formula  symmetry  case  method  closest rhodium–oxygen distance, charge state 0 [angstrom]  rhodium displacement from the lattice site in the 0 charge state [angstrom]  closest rhodium–oxygen distance, charge state -1 [angstrom]  rhodium displacement from the lattice site in the -1 charge state [angstrom]  closest rhodium–oxygen distance, charge state -2 [angstrom]  rhodium displacement from the lattice site in the -2 charge state [angstrom]
PZT 50/50  R3m  Rh<sub>Ti</sub>  DD-RSH-CAM  1.94  0.15  2.02  0.15  2.06  0.12